Relaxed structures from a DFT study of a regular O atom near the interface of HfO2 on Si(001)

They can include metastable forms and reference structures, such as a clean host or a free molecule. Learned potentials proposed many of the starting structures, and made any amorphous part.

A reaction's end (H5Hf39O90Si104, charge +1), relaxed in r2SCAN:
238
Lattice="10.8885 0 0 0 10.8885 0 -0.3885 -0.5417 31.6355" pbc="T T T"
O 1.322 9.343 0.157
O 1.189 4.14 0.269
Si 7.632 8.374 0.378
Si 0.157 10.477 0.4
Si 5.35 10.699 0.421
Si 2.407 3.071 0.533
Si 10.869 5.184 0.648
Si 7.441 3.174 0.725
Si 5.825 4.97 0.716
Si 2.385 8.213 0.683
Si 1.235 1.311 1.671
Si 9.319 9.473 1.686
Si 6.528 1.332 1.829
Si 9.299 4.021 1.916
Si 3.971 4.104 1.922
Si 6.69 6.789 1.891
Si 3.92 9.494 1.875
Si 1.135 6.742 1.967
Si 8.005 -0.023 3.1
Si 10.722 2.599 3.136
Si 2.545 0.012 3.171
Si 5.276 8.119 3.222
Si 10.62 8.148 3.195
Si 5.212 2.653 3.273
Si 2.582 5.438 3.268
Si 8.047 5.465 3.288
Si 9.347 1.3 4.531
Si 1.184 4.012 4.523
Si 1.149 9.519 4.513
Si 6.658 9.514 4.519
Si 3.869 1.313 4.621
Si 6.622 4.059 4.566
Si 3.905 6.802 4.618
Si 9.375 6.8 4.65
Si 5.283 -0.045 5.914
Si 10.69 -0.04 5.916
Si 2.518 2.692 5.946
Si 7.998 2.685 5.898
Si 5.262 5.413 5.944
Si 10.752 5.395 5.923
Si 2.51 8.166 5.914
Si 7.978 8.167 5.937
Si 1.151 1.33 7.281
Si 6.634 1.328 7.282
Si 9.36 4.048 7.262
Si 3.893 4.053 7.306
Si 1.196 6.77 7.302
Si 6.621 6.797 7.282
Si 3.898 9.5 7.269
Si 9.342 9.502 7.308
Si 2.535 -0.024 8.612
Si 5.267 2.686 8.648
Si 10.702 2.699 8.645
Si 8.004 5.431 8.6
Si 5.24 8.134 8.64
Si 7.982 -0.027 8.67
Si 2.549 5.416 8.683
Si 10.7 8.126 8.654
Si 3.872 1.324 9.994
Si 9.356 1.346 10.014
Si 1.169 4.043 10.033
Si 6.651 4.087 9.96
Si 3.922 6.775 10.04
Si 9.343 6.753 10.015
Si 1.196 9.5 9.983
Si 6.59 9.489 10.013
Si 10.747 -0.016 11.347
Si 8.014 2.763 11.329
Si 5.212 -0.032 11.363
Si 2.532 2.672 11.39
Si 5.299 5.393 11.373
Si 10.707 5.41 11.401
Si 2.535 8.146 11.363
Si 7.936 8.089 11.354
Si 6.547 1.464 12.594
Si 9.327 9.495 12.599
Si 3.917 4.041 12.716
Si 1.206 6.777 12.736
Si 1.185 1.319 12.796
Si 9.359 4.059 12.795
Si 6.626 6.725 12.801
Si 3.855 9.497 12.769
Si 7.963 0.097 13.774
Si 10.658 8.153 13.999
Si 5.255 2.708 14.124
Si 2.624 5.415 14.087
Si 5.166 8.052 14.106
Si 2.531 -0.037 14.2
Si -0.134 2.718 14.171
Si 7.98 5.354 14.218
Si 6.55 9.663 15.044
H 7.878 8.819 15.22
Si 9.23 1.314 15.312
Si 9.546 6.639 15.445
Si 1.349 4.044 15.512
Si 1.122 9.406 15.455
Si 3.982 1.286 15.554
Si 6.587 4.005 15.613
Si 3.908 6.709 15.635
Si 8.292 8.158 16.621
Si 10.335 10.602 16.567
Si 1.994 7.605 16.683
Si 5.556 -0.011 16.789
Si 7.688 2.291 16.807
Si 0.42 5.793 16.757
Si 2.944 2.94 16.902
Si 5.147 5.206 17.094
O 6.852 7.831 17.18
O 9.167 9.473 17.191
O 6.653 1.092 17.349
O 4.044 4.019 17.579
O 10.56 0.412 18.037
H 8.384 2.843 17.994
O 4.983 9.893 17.962
H 2.183 8.032 18.086
O 2.349 2.313 18.282
O 0.026 5.383 18.261
O 5.77 5.81 18.485
Hf 5.959 8.007 19.045
O 7.749 8.926 19.343
Hf 9.217 10.245 19.348
Hf 0.995 1.403 19.478
O 1.67 10.3 19.538
O 3.916 7.897 19.579
Hf 3.672 10.009 19.722
O 10.563 2.835 19.786
O 8.574 6.136 19.803
O 8.074 0.911 19.883
O 4.328 1.068 19.918
O 5.981 3.019 20.022
Hf 10.115 4.853 20.001
Hf 3.94 3.178 20.218
O 10.125 8.741 20.302
O 2.482 4.558 20.489
Hf 6.841 4.954 20.455
O 5.52 9.729 20.594
O 8.509 3.779 20.692
O 6.525 7.129 20.739
O 10.482 0.377 20.793
Hf 6.236 0.925 20.771
O 4.821 5.064 21.032
O 2.087 1.969 21.073
Hf 3.341 6.618 21.148
Hf 8.397 7.846 21.174
Hf 9.213 2.007 21.408
Hf 0.864 9.576 21.486
O 0.365 5.28 21.556
O 1.533 7.647 21.576
O 2.961 10.065 21.637
O 7.697 9.862 21.833
O 7.308 1.939 22.193
O 4.055 2.882 22.24
Hf 1.675 3.816 22.303
O 4.435 7.677 22.325
O 9.152 6.345 22.395
O 6.905 4.947 22.494
O 5.245 0.457 22.627
O -0.214 2.833 22.564
Hf 5.724 9.112 22.745
Hf 3.201 0.861 22.761
O 3.051 5.443 22.934
O 10.214 8.737 22.855
Hf 0.177 6.769 23.009
Hf 5.026 4.535 23.232
O 7.436 7.964 23.238
O 1.089 -0.229 23.254
O 9.236 0.779 23.393
O 2.052 2.266 23.691
Hf 8.645 9.761 23.714
Hf 7.856 6.011 24.022
Hf 0.221 1.488 24.101
Hf 6.804 1.491 24.114
O 0.882 5.045 24.068
O 1.653 7.737 24.343
O 5.978 3.244 24.405
O 6.713 10.354 24.381
O 3.309 -0.244 24.502
O 5.749 5.999 24.513
O 4.994 8.607 24.746
O 9.945 6.659 24.832
Hf 2.634 6.003 24.963
O 3.681 4.252 25.093
O 8.561 4.422 25.217
Hf 1.664 9.578 25.282
O 0.27 2.87 25.549
O 5.16 1.324 25.603
O 8.883 9.624 25.703
O 0.735 0.405 25.797
O 8.016 1.518 25.769
Hf 10.534 4.811 25.777
O 7.672 7.054 25.835
Hf 4.78 10.272 25.912
Hf 5.697 7.267 26.096
Hf 4.409 2.998 26.403
O 3.683 6.851 26.488
O 1.43 5.678 26.556
Hf 9.426 7.779 26.578
O 0.365 8.713 26.734
O 3.059 9.498 26.796
Hf 7.824 3.293 26.867
O 5.963 4.189 26.897
O 6.245 9.207 27.044
Hf 8.03 -0.133 27.321
O 2.535 2.699 27.341
Hf 0.502 1.834 27.371
O 9.8 3.394 27.366
O 9.909 6 27.512
O 4.507 0.324 27.949
O 9.837 0.506 27.869
O 7.112 1.699 28.022
Hf 2.37 6.689 28.133
O 6.145 6.737 28.104
O 8.914 8.907 28.216
O 1.449 0.23 28.557
O 7.845 4.326 28.748
O 3.705 5.295 28.671
Hf -0.056 9.73 28.702
O 4.756 2.954 28.766
Hf 3.135 9.943 28.834
Hf 5.879 4.896 28.884
Hf 10.125 4.639 29.028
O 1.65 8.477 29.012
O 0.561 2.988 29.094
O 6.945 -0.447 29.195
Hf 2.538 3.629 29.154
O 1.231 5.383 29.187
O 4.373 8.419 29.217
Hf 6.362 8.478 29.181
Hf 5.653 1.169 29.285
O 7.484 7.35 30.486
O 10.211 10.251 30.52
O 4.415 -0.054 30.635
O 2.793 2.434 30.741
O 5.364 4.868 30.796
H 7.263 2.295 30.88
O 9.781 5.129 30.915
H 2.651 6.992 31.165
O 6.077 9.007 31.57

A reaction's end (H5Hf39O90Si104, charge +1), relaxed in r2SCAN:
238
Lattice="10.8885 0 0 0 10.8885 0 -0.3885 -0.5417 31.6355" pbc="T T T"
O 1.33 9.345 0.155
O 1.196 4.143 0.268
Si 7.638 8.374 0.375
Si 0.162 10.476 0.399
Si 5.357 10.702 0.422
Si 2.412 3.069 0.531
Si 10.874 5.184 0.648
Si 7.447 3.175 0.723
Si 5.829 4.968 0.717
Si 2.392 8.213 0.679
Si 1.241 1.31 1.669
Si 9.326 9.471 1.685
Si 6.537 1.331 1.829
Si 9.306 4.018 1.915
Si 3.977 4.1 1.921
Si 6.698 6.788 1.889
Si 3.928 9.492 1.873
Si 1.143 6.742 1.964
Si 8.014 -0.025 3.098
Si 10.729 2.596 3.134
Si 2.553 0.01 3.167
Si 5.284 8.117 3.219
Si 10.628 8.147 3.192
Si 5.22 2.651 3.272
Si 2.59 5.436 3.264
Si 8.054 5.464 3.285
Si 9.357 1.297 4.529
Si 1.193 4.009 4.519
Si 1.157 9.518 4.51
Si 6.668 9.51 4.515
Si 3.877 1.309 4.617
Si 6.63 4.056 4.563
Si 3.914 6.799 4.615
Si 9.384 6.798 4.645
Si 5.294 -0.049 5.906
Si 10.7 -0.042 5.914
Si 2.527 2.689 5.941
Si 8.007 2.681 5.894
Si 5.271 5.409 5.942
Si 10.761 5.393 5.915
Si 2.52 8.163 5.909
Si 7.987 8.163 5.933
Si 1.164 1.327 7.278
Si 6.643 1.323 7.275
Si 3.902 4.048 7.302
Si 9.37 4.046 7.253
Si 1.204 6.766 7.294
Si 6.632 6.792 7.279
Si 3.911 9.497 7.261
Si 9.352 9.498 7.303
Si 2.553 -0.027 8.606
Si 5.277 2.679 8.643
Si 10.713 2.7 8.636
Si 8.016 5.424 8.597
Si 5.25 8.131 8.634
Si 10.712 8.123 8.646
Si 7.99 -0.033 8.663
Si 2.556 5.412 8.675
Si 3.888 1.317 9.996
Si 9.366 1.346 9.999
Si 1.18 4.04 10.028
Si 6.661 4.077 9.954
Si 3.929 6.77 10.029
Si 9.355 6.751 10.007
Si 1.215 9.495 9.97
Si 6.598 9.486 10.009
Si -0.121 -0.011 11.318
Si 8.016 2.744 11.325
Si 7.945 8.082 11.344
Si 5.225 -0.041 11.371
Si 2.545 2.669 11.385
Si 5.305 5.386 11.356
Si 10.718 5.411 11.395
Si 2.554 8.147 11.359
Si 6.574 1.436 12.611
Si 9.342 9.508 12.559
Si 3.935 4.035 12.71
Si 1.227 6.771 12.73
Si 1.197 1.312 12.782
Si 9.367 4.05 12.775
Si 6.615 6.726 12.783
Si 3.875 9.481 12.779
Si 8.006 0.074 13.787
Si 10.688 8.205 13.959
Si 5.268 2.699 14.123
Si 2.653 5.418 14.086
Si 5.2 8.058 14.123
Si 2.541 -0.042 14.193
Si -0.118 2.719 14.151
Si 7.947 5.329 14.183
Si 6.667 9.603 15.07
Si 9.252 1.33 15.3
Si 9.625 6.572 15.259
Si 3.989 1.279 15.548
Si 1.377 4.025 15.487
Si 1.127 9.416 15.467
Si 6.585 4.001 15.628
Si 3.929 6.709 15.646
H 8.998 7.224 16.543
Si 7.985 8.498 16.526
Si 10.334 -0.264 16.57
Si 5.561 -0.032 16.746
Si 0.441 5.772 16.712
Si 1.998 7.597 16.676
Si 7.694 2.279 16.798
Si 2.948 2.918 16.89
Si 5.141 5.195 17.125
O 9.155 9.509 17.191
O 6.66 1.075 17.316
O 6.867 7.692 17.296
O 4.036 3.998 17.574
O 4.983 9.893 17.945
O 10.563 0.428 18.039
H 8.387 2.82 17.991
H 2.156 8.007 18.088
O -0.054 5.389 18.191
O 2.329 2.291 18.257
O 5.728 5.764 18.542
Hf 5.943 8.006 19.09
Hf 9.215 10.253 19.346
O 7.72 8.971 19.367
Hf 0.992 1.41 19.479
O 1.662 10.301 19.535
O 3.893 7.902 19.585
Hf 3.665 10.023 19.708
O 10.566 2.847 19.785
O 8.567 6.152 19.831
O 8.074 0.922 19.888
O 4.333 1.074 19.92
O 5.982 3.022 20.038
Hf 10.104 4.863 19.976
Hf 3.948 3.182 20.238
O 10.115 8.75 20.302
O 2.482 4.566 20.485
Hf 6.833 4.957 20.47
O 5.496 9.725 20.601
O 8.509 3.787 20.683
O 10.479 0.386 20.796
Hf 6.24 0.91 20.783
O 6.52 7.134 20.772
O 2.09 1.982 21.07
O 4.816 5.067 21.065
Hf 3.327 6.623 21.156
Hf 8.395 7.859 21.184
Hf 9.206 2.016 21.409
O 0.347 5.29 21.539
Hf 0.858 9.585 21.486
O 1.521 7.653 21.581
O 2.949 10.079 21.63
O 7.658 9.888 21.855
O 7.303 1.945 22.198
O 4.058 2.88 22.253
Hf 1.657 3.823 22.296
O 4.417 7.684 22.333
O 9.139 6.356 22.41
O 6.904 4.941 22.51
O 5.239 0.458 22.636
O -0.223 2.841 22.566
Hf 3.194 0.866 22.764
O 10.192 8.745 22.849
Hf 5.71 9.116 22.761
O 3.033 5.445 22.938
Hf 0.163 6.775 23.008
Hf 5.017 4.541 23.244
O 7.429 7.977 23.25
O 1.082 -0.227 23.258
O 9.231 0.785 23.395
O 2.041 2.274 23.685
Hf 8.631 9.771 23.723
Hf 7.846 6.019 24.029
Hf 0.214 1.493 24.102
Hf 6.791 1.5 24.118
O 0.865 5.052 24.062
O 1.639 7.744 24.345
O 5.974 3.254 24.423
O 6.697 10.365 24.407
O 3.304 -0.241 24.503
O 5.738 6.01 24.517
O 9.937 6.668 24.839
O 4.983 8.61 24.753
Hf 2.62 6.01 24.963
O 3.672 4.261 25.096
O 8.553 4.429 25.22
Hf 1.659 9.584 25.285
O 0.263 2.875 25.549
O 5.144 1.334 25.604
O 8.877 9.63 25.707
O 0.73 0.411 25.799
O 8.009 1.526 25.769
Hf 10.524 4.816 25.778
O 7.661 7.058 25.845
Hf 4.779 10.281 25.915
Hf 5.686 7.271 26.104
Hf 4.402 3.009 26.408
O 3.67 6.855 26.489
O 1.419 5.68 26.555
Hf 9.418 7.784 26.582
O 0.358 8.717 26.738
O 3.055 9.502 26.798
Hf 7.814 3.301 26.866
O 5.956 4.203 26.901
O 6.237 9.211 27.051
Hf 8.023 -0.125 27.323
O 2.527 2.706 27.343
Hf 0.496 1.84 27.372
O 9.791 3.398 27.366
O 9.901 6.005 27.515
O 9.831 0.512 27.871
O 4.502 0.33 27.952
O 7.104 1.707 28.022
Hf 2.357 6.691 28.133
O 6.134 6.744 28.112
O 8.906 8.913 28.22
O 1.444 0.235 28.557
O 3.695 5.302 28.674
Hf -0.06 9.736 28.701
O 4.749 2.961 28.765
O 7.839 4.332 28.751
Hf 3.131 9.947 28.834
Hf 5.872 4.903 28.887
Hf 10.113 4.642 29.029
O 1.647 8.481 29.013
O 0.551 2.992 29.097
O 6.942 -0.437 29.197
Hf 2.528 3.634 29.156
O 1.22 5.386 29.188
O 4.374 8.432 29.229
Hf 6.362 8.486 29.185
Hf 5.646 1.176 29.286
O 7.487 7.351 30.484
O 10.212 10.252 30.522
O 4.42 -0.044 30.642
O 2.793 2.432 30.737
O 5.358 4.87 30.799
H 7.268 2.297 30.878
O 9.779 5.129 30.919
H 2.659 6.992 31.161
O 6.085 9.011 31.57

A reaction's end (H5Hf39O90Si104, charge +1), relaxed in r2SCAN:
238
Lattice="10.8885 0 0 0 10.8885 0 -0.3885 -0.5417 31.6355" pbc="T T T"
O 1.2 4.127 0.246
O 1.332 9.333 0.164
Si 7.628 8.359 0.352
Si 0.159 10.459 0.407
Si 5.348 10.686 0.44
Si 2.422 3.058 0.498
Si -0.006 5.167 0.644
Si 7.445 3.152 0.71
Si 5.829 4.951 0.706
Si 2.392 8.194 0.678
Si 1.255 1.292 1.655
Si 9.323 9.44 1.676
Si 6.547 1.308 1.828
Si 9.313 3.988 1.899
Si 3.983 4.07 1.908
Si 6.706 6.765 1.876
Si 3.932 9.46 1.882
Si 1.154 6.714 1.964
Si 10.738 2.567 3.124
Si 8.02 10.831 3.097
Si 2.556 -0.016 3.163
Si 5.293 8.083 3.219
Si 10.631 8.115 3.187
Si 5.225 2.622 3.267
Si 2.599 5.403 3.26
Si 8.062 5.432 3.272
Si 9.372 1.26 4.524
Si 1.203 3.973 4.515
Si 1.165 9.483 4.505
Si 6.678 9.473 4.516
Si 3.888 1.273 4.614
Si 6.641 4.022 4.556
Si 3.928 6.758 4.614
Si 9.396 6.757 4.637
Si 5.303 -0.088 5.907
Si 10.711 -0.083 5.914
Si 2.537 2.649 5.938
Si 8.019 2.642 5.888
Si 5.284 5.368 5.943
Si 10.771 5.352 5.914
Si 2.53 8.124 5.905
Si 8.001 8.118 5.929
Si 1.181 1.283 7.278
Si 6.659 1.279 7.274
Si 3.916 4.001 7.301
Si 9.384 4 7.253
Si 1.219 6.722 7.292
Si 6.651 6.744 7.278
Si 9.37 9.445 7.301
Si 3.926 9.45 7.261
Si 2.568 -0.075 8.608
Si 5.291 2.631 8.645
Si 10.727 2.651 8.636
Si 8.03 5.373 8.601
Si 5.271 8.082 8.631
Si 8.007 -0.087 8.656
Si 2.571 5.364 8.673
Si 10.729 8.07 8.654
Si 3.907 1.263 10.001
Si 9.384 1.283 9.992
Si 1.198 3.99 10.028
Si 6.677 4.023 9.962
Si 3.953 6.717 10.022
Si 9.373 6.691 10.016
Si 1.235 9.444 9.975
Si 6.622 9.432 10.009
Si -0.107 -0.068 11.325
Si 8.031 2.67 11.318
Si 5.251 -0.097 11.373
Si 2.559 2.614 11.386
Si 5.32 5.336 11.363
Si 10.736 5.344 11.408
Si 7.966 8.028 11.351
Si 2.587 8.093 11.352
Si 6.604 1.364 12.627
Si 9.38 9.435 12.577
Si 3.957 3.966 12.713
Si 1.261 6.724 12.714
Si 1.221 1.249 12.79
Si 9.383 3.947 12.771
Si 6.643 6.663 12.791
Si 3.914 9.418 12.782
Si 8.022 -0.016 13.809
Si -0.169 8.111 13.962
Si 5.285 2.625 14.132
Si 2.659 5.353 14.066
Si 5.251 8.022 14.144
Si 2.584 -0.096 14.19
Si -0.111 2.625 14.178
Si 7.997 5.25 14.152
Si 6.71 9.56 15.166
Si 9.507 6.618 15.312
Si 9.255 1.215 15.354
Si 1.334 4.019 15.482
Si 1.175 9.369 15.455
Si 3.99 1.232 15.58
Si 6.608 3.946 15.603
Si 3.937 6.646 15.615
Si 8.068 8.107 16.289
Si 10.406 10.542 16.645
Si 0.365 5.786 16.689
Si 2.012 7.538 16.662
Si 5.59 -0.064 16.791
Si 7.708 2.243 16.809
Si 2.902 2.894 16.875
Si 5.133 5.123 17.083
O 6.94 7.435 17.193
O 9.365 9.122 17.191
O 6.665 1.063 17.364
O 4.018 3.945 17.576
H 9.908 8.5 17.721
H 8.408 2.816 17.985
O 5.058 9.837 18.007
H 2.193 7.932 18.08
O 10.473 0.282 18.155
O 2.258 2.3 18.249
O -0.02 5.391 18.203
O 5.68 5.702 18.518
Hf 5.968 7.908 18.903
O 7.684 8.922 19.232
Hf 0.963 1.384 19.492
O 3.962 7.94 19.605
O 1.753 10.328 19.598
Hf 9.073 10.284 19.633
O 10.536 2.839 19.789
O 8.567 6.125 19.78
Hf 3.76 10.037 19.799
O 4.292 1.133 19.898
O 8.001 1.073 19.933
O 5.926 3.075 20.031
Hf 10.113 4.855 19.959
Hf 3.865 3.248 20.187
O 10.182 8.695 20.257
O 2.434 4.646 20.457
Hf 6.813 4.97 20.453
O 6.485 7.099 20.64
O 8.498 3.826 20.724
Hf 6.17 1.112 20.812
O 5.598 9.882 20.771
O 10.514 0.426 20.867
O 4.785 5.09 21.047
O 2.059 2.037 21.064
Hf 3.33 6.641 21.122
Hf 8.339 7.818 21.091
Hf 9.201 2.068 21.451
O 0.304 5.33 21.545
Hf 0.888 9.594 21.494
O 1.559 7.668 21.577
O 8.252 9.906 21.556
O 3.031 10.07 21.717
O 3.988 2.968 22.215
O 7.293 2.032 22.256
Hf 1.641 3.883 22.304
O 9.116 6.459 22.422
O 4.421 7.653 22.367
O 6.865 4.998 22.512
O -0.23 2.915 22.586
O 5.178 0.627 22.7
Hf 3.149 0.949 22.786
Hf 5.523 9.191 22.825
O 3.002 5.492 22.931
O 10.354 8.805 22.945
Hf 0.17 6.829 23.001
O 7.325 8.117 23.043
O 1.127 -0.117 23.239
Hf 4.97 4.603 23.234
O 9.241 0.855 23.408
Hf 8.674 9.813 23.619
O 2.032 2.37 23.716
Hf 7.817 6.097 24.009
Hf 6.769 1.532 24.148
Hf 0.204 1.562 24.113
O 0.849 5.111 24.075
O 6.785 10.399 24.173
O 1.66 7.804 24.348
O 5.821 3.251 24.431
O 5.719 6.078 24.516
O 3.274 -0.138 24.568
O 9.921 6.723 24.831
O 4.934 8.731 24.804
Hf 2.593 6.068 24.975
O 3.648 4.343 25.104
O 8.498 4.513 25.221
Hf 1.614 9.646 25.279
O 0.233 2.944 25.559
O 5.219 1.322 25.723
O 7.633 7.221 25.74
O 8.88 9.713 25.651
O 0.693 0.472 25.805
O 7.996 1.583 25.785
Hf 10.495 4.892 25.78
Hf 4.646 10.34 26.048
Hf 5.666 7.341 26.101
Hf 4.427 3.069 26.367
O 3.655 6.932 26.488
Hf 9.398 7.872 26.543
O 1.392 5.758 26.569
O 0.33 8.78 26.736
Hf 7.81 3.355 26.9
O 5.96 4.267 26.887
O 2.948 9.571 26.859
O 6.214 9.296 27.039
Hf 8.001 -0.066 27.301
O 2.531 2.753 27.321
Hf 0.482 1.902 27.375
O 9.782 3.478 27.375
O 9.856 6.085 27.506
O 9.801 0.582 27.878
O 4.433 0.364 28.035
O 7.083 1.758 28.043
Hf 2.363 6.773 28.144
O 6.146 6.806 28.077
O 8.864 8.984 28.188
O 1.406 0.296 28.585
O 4.75 3.015 28.737
O 3.696 5.364 28.668
Hf -0.097 9.794 28.693
O 7.819 4.385 28.761
Hf 5.86 4.961 28.882
Hf 3.075 10.003 28.943
Hf 10.13 4.727 29.026
O 1.6 8.535 29.042
O 0.558 3.066 29.082
Hf 2.54 3.683 29.13
O 6.904 -0.388 29.205
O 1.221 5.457 29.185
O 4.33 8.45 29.18
Hf 6.332 8.538 29.183
Hf 5.632 1.232 29.316
O 7.458 7.358 30.447
O 10.196 10.239 30.531
O 4.38 -0.053 30.671
O 2.802 2.448 30.695
O 5.346 4.868 30.792
H 7.254 2.27 30.86
O 9.785 5.146 30.926
H 2.654 6.988 31.148
O 6.067 8.999 31.547

A reaction's end (H5Hf39O90Si104, charge +1), relaxed in r2SCAN:
238
Lattice="10.8885 0 0 0 10.8885 0 -0.3885 -0.5417 31.6355" pbc="T T T"
O 1.329 9.343 0.158
O 1.198 4.14 0.267
Si 7.638 8.371 0.374
Si 0.163 10.475 0.402
Si 5.356 10.699 0.423
Si 2.413 3.066 0.53
Si 10.876 5.181 0.649
Si 7.449 3.171 0.723
Si 5.831 4.965 0.718
Si 2.393 8.211 0.679
Si 1.243 1.307 1.67
Si 9.327 9.468 1.685
Si 6.538 1.328 1.828
Si 9.308 4.015 1.914
Si 3.979 4.096 1.921
Si 6.7 6.785 1.889
Si 3.929 9.489 1.873
Si 1.146 6.738 1.964
Si 8.015 -0.028 3.098
Si 10.731 2.594 3.134
Si 2.555 0.007 3.167
Si 5.287 8.114 3.219
Si 10.63 8.143 3.192
Si 5.222 2.647 3.272
Si 2.592 5.433 3.264
Si 8.057 5.46 3.285
Si 9.358 1.294 4.527
Si 1.195 4.006 4.519
Si 1.161 9.513 4.509
Si 6.67 9.507 4.516
Si 3.88 1.305 4.617
Si 6.633 4.052 4.562
Si 3.917 6.795 4.614
Si 9.388 6.793 4.645
Si 5.296 -0.053 5.908
Si 10.701 -0.046 5.908
Si 2.53 2.686 5.94
Si 8.01 2.678 5.895
Si 5.275 5.405 5.94
Si 10.764 5.389 5.917
Si 2.524 8.159 5.909
Si 7.992 8.159 5.932
Si 1.164 1.322 7.273
Si 6.646 1.319 7.276
Si 3.906 4.045 7.299
Si 9.373 4.042 7.255
Si 1.21 6.762 7.295
Si 6.637 6.786 7.276
Si 3.916 9.49 7.263
Si 9.357 9.495 7.3
Si 2.55 -0.033 8.6
Si 5.279 2.677 8.642
Si 10.717 2.693 8.634
Si 8.018 5.421 8.598
Si 5.26 8.124 8.634
Si 10.718 8.123 8.644
Si 7.994 -0.038 8.662
Si 2.565 5.409 8.675
Si 3.884 1.311 9.986
Si 9.368 1.339 9.997
Si 1.188 4.032 10.023
Si 6.661 4.074 9.957
Si 3.942 6.765 10.03
Si 9.359 6.754 10.003
Si 1.222 9.489 9.973
Si 6.609 9.477 10.011
Si -0.123 -0.02 11.319
Si 8.017 2.737 11.32
Si 5.217 -0.051 11.354
Si 2.553 2.663 11.385
Si 5.314 5.386 11.369
Si 10.731 5.414 11.377
Si 2.569 8.142 11.357
Si 7.955 8.078 11.357
Si 6.551 1.433 12.592
Si 9.366 9.494 12.581
Si 3.941 4.025 12.717
Si 9.357 4.071 12.748
Si 1.243 6.766 12.716
Si 1.197 1.302 12.779
Si 6.631 6.717 12.801
Si 3.891 9.472 12.783
Si 7.94 0.026 13.761
Si 10.68 8.129 13.964
Si 5.273 2.687 14.131
Si -0.096 2.771 14.11
Si 2.652 5.407 14.082
Si 5.237 8.075 14.14
Si 2.567 -0.029 14.192
Si 8.003 5.35 14.196
Si 9.111 1.49 15.132
Si 6.707 9.573 15.173
Si 9.486 6.721 15.412
Si 1.252 9.29 15.402
H 10.07 0.303 15.55
Si 1.331 4.079 15.508
Si 3.986 1.289 15.572
Si 6.616 3.995 15.612
Si 3.975 6.672 15.626
Si 8.12 8.275 16.436
Si 0.351 5.825 16.731
Si 2.053 7.517 16.682
Si 10.549 10.287 16.741
Si 5.562 -0.041 16.76
Si 7.685 2.271 16.834
Si 2.915 2.938 16.886
Si 5.16 5.169 17.117
O 9.233 9.388 17.222
O 6.663 1.069 17.344
O 6.965 7.618 17.322
O 4.031 3.994 17.561
O 10.565 0.405 18
H 8.45 2.776 17.995
O 4.995 9.873 17.959
H 2.201 8.021 18.064
O -0.021 5.391 18.235
O 2.308 2.304 18.256
O 5.724 5.74 18.541
Hf 5.96 7.991 19.041
O 7.695 8.987 19.382
Hf 9.178 10.252 19.356
Hf 0.994 1.414 19.492
O 1.658 10.301 19.523
O 3.904 7.896 19.582
Hf 3.67 10.011 19.715
O 10.549 2.836 19.774
O 8.569 6.149 19.842
O 8.06 0.934 19.89
O 4.322 1.076 19.914
O 5.974 3.023 20.037
Hf 10.105 4.86 19.992
Hf 3.941 3.186 20.237
O 10.097 8.756 20.305
O 2.477 4.567 20.49
Hf 6.828 4.959 20.468
O 5.487 9.74 20.623
O 8.501 3.783 20.686
O 6.511 7.132 20.75
O 10.468 0.386 20.786
Hf 6.224 0.916 20.788
O 2.081 1.984 21.073
O 4.812 5.068 21.067
Hf 3.332 6.629 21.153
Hf 8.378 7.852 21.184
Hf 9.198 2.016 21.413
Hf 0.848 9.586 21.485
O 0.349 5.291 21.553
O 1.517 7.658 21.577
O 2.937 10.083 21.628
O 7.663 9.894 21.855
O 7.295 1.948 22.204
O 4.047 2.885 22.253
Hf 1.662 3.831 22.307
O 4.416 7.689 22.335
O 9.139 6.361 22.416
O 6.9 4.947 22.511
O 5.229 0.468 22.646
O -0.224 2.843 22.561
Hf 3.184 0.865 22.77
Hf 5.706 9.124 22.76
O 3.034 5.453 22.942
O 10.198 8.751 22.856
Hf 0.163 6.78 23.012
Hf 5.014 4.545 23.245
O 7.423 7.978 23.242
O 1.079 -0.217 23.254
O 9.229 0.787 23.395
O 2.038 2.278 23.691
Hf 8.629 9.773 23.722
Hf 7.844 6.021 24.031
Hf 0.208 1.499 24.103
Hf 6.784 1.501 24.122
O 0.867 5.056 24.069
O 1.639 7.748 24.347
O 5.963 3.255 24.426
O 6.695 10.365 24.404
O 3.298 -0.24 24.507
O 5.736 6.012 24.519
O 9.937 6.671 24.843
O 4.978 8.613 24.757
Hf 2.621 6.016 24.968
O 3.667 4.265 25.099
O 8.552 4.432 25.223
Hf 1.654 9.587 25.289
O 5.142 1.333 25.61
O 0.26 2.88 25.551
O 8.873 9.633 25.709
O 0.724 0.414 25.799
O 8.006 1.529 25.771
Hf 10.524 4.822 25.782
O 7.66 7.065 25.843
Hf 4.773 10.281 25.92
Hf 5.685 7.275 26.105
Hf 4.403 3.013 26.406
O 3.67 6.858 26.495
O 1.418 5.687 26.56
Hf 9.415 7.788 26.584
O 0.354 8.722 26.741
O 3.048 9.505 26.802
Hf 7.814 3.303 26.87
O 5.957 4.205 26.902
O 6.234 9.214 27.053
Hf 8.021 -0.123 27.325
O 2.526 2.709 27.343
Hf 0.494 1.843 27.373
O 9.791 3.402 27.369
O 9.898 6.009 27.519
O 9.828 0.516 27.874
O 4.499 0.329 27.957
O 7.102 1.709 28.025
Hf 2.359 6.695 28.139
O 6.135 6.746 28.112
O 8.904 8.917 28.222
O 1.441 0.238 28.558
O 3.696 5.303 28.678
Hf -0.063 9.739 28.703
O 4.748 2.963 28.763
O 7.839 4.334 28.754
Hf 3.127 9.949 28.84
Hf 5.872 4.904 28.888
Hf 10.115 4.645 29.032
O 1.642 8.484 29.016
O 0.552 2.994 29.098
O 6.938 -0.436 29.2
Hf 2.529 3.635 29.156
O 1.22 5.388 29.191
O 4.368 8.429 29.226
Hf 6.358 8.488 29.186
Hf 5.644 1.177 29.288
O 7.486 7.35 30.482
O 10.212 10.252 30.525
O 4.416 -0.048 30.643
O 2.795 2.43 30.735
O 5.36 4.866 30.801
H 7.27 2.293 30.878
O 9.779 5.129 30.922
H 2.658 6.993 31.159
O 6.083 9.007 31.569
